Crystal & Space group & Method & Enthalpy of formation [eV per atom] \\
\hline
orthorhombic Sc₂PbTe₄ & Cmcm & r²SCAN+rVV10 & -1.13 \\
trigonal Tl₂CsSb₂Cl₉ & P3̄m1 & r²SCAN+rVV10 & -1.33 \\
CsLiUP2S8 & R-3c & r²SCAN+rVV10 & -1.05 \\
trigonal SnBiKI₆ & P312 & r²SCAN+rVV10 & -0.75 \\